DFT results

| Compound | System | Method | Remark | C 1s binding energy (referenced to the vacuum level of the adsorbate-free surface, calibrated to one measured line) [eV] |
|---|---|---|---|---|
| α-cristobalite SiO2(101) with 4.9 single silanols per nm² | C atom (in C9H21HfO3; bonded to H, O and 2 C; one of 3 alike) of the adsorbed product of the step O-H* + Hf(OiPr)4 → O-Hf(OiPr)3* + iPrOH, coverage 0.61 per nm² | PBEsol ΔSCF on r2SCAN+rVV10 geometries | its lab check passed, but had no case like this; the product may have lower forms | 291.90 |